DFT results

[r2SCAN meta-GGA] IrCuZn2 in P4/mmm, 193Ir Mössbauer spectrum: isomer shift against Ir metal (Ir) = -1.08 mm/s
[r2SCAN shifted to the HSE06 gap] β-Nb₂CuO₆: refractive index at 589 nm (along a) = 2.26, refractive index at 589 nm (along b) = 2.23, refractive index at 589 nm (along c) = 2.19